Formula; Space group; Case; Theory; Remark; γ_surf [J m⁻²]
(011) Fe2Al9 surface; P21/c; -; r²SCAN; -; 1.4
(211) Sr3AsN surface; Pm-3m; -; r²SCAN; -; 0.8
(01-15) MnCo2Al4 surface; R-3m; -; r²SCAN; -; 2.0
(110) Ag2CdGeTe4 surface; I-4; -; r²SCAN; -; 0.4
(010) RaSbO2I surface; Cmcm; -; r2SCAN+rVV10; -; 0.4
Zn3TeS2; Cc; (010) surface; r²SCAN; -; 0.4
(001) ordered Hf0.5Zr1.5Se3 surface; C2/m; -; r²SCAN; -; 0.5
(114) B10F12 surface; I41/a; -; r2SCAN+rVV10; -; 0.2
CsAg3Se2; C2/m; (20-1) surface; r²SCAN; -; 0.3
CsCl-type CaHg; Pm-3m; (211) surface; r²SCAN; -; 0.8
Fe8Co2Ga; C2/m; (101) surface; r²SCAN; -; 2.4
(110) Al2Se3 surface; Cc; -; r²SCAN; may be polar; 0.5
(151) AgBi5Nb4O18 surface; Cm; -; r2SCAN+rVV10; -; 1.1
(01-15) Y3N2 surface; R-3m; -; r²SCAN; -; 1.1
(100) Ti4CN surface; P21/c; -; r²SCAN; -; 2.8
(201) TiV5 surface; C2/m; -; GGA-PBEsol; -; 2.5
(301) La2InGe2 surface; P4/mbm; -; r²SCAN; -; 0.9
(11-23) PbMgO3 surface; R3c; -; r²SCAN; may be polar; 1.5
(010) BaLaAuS3 surface; Cmcm; -; r2SCAN+rVV10; -; 0.7
(101) ZnFeRhO4 surface; Imma; -; r2SCAN+U; -; 1.4
Ti6PtIn; Fm-3m; (100) surface; r²SCAN; -; 1.8
rock-salt SnTe; Fm-3m; (210) surface; r2SCAN+rVV10; -; 0.4
NaSCN; Pnma; (100) surface; r2SCAN+rVV10; -; 0.2
(111) AgInI4 surface; P2/c; -; r2SCAN+rVV10; -; 0.2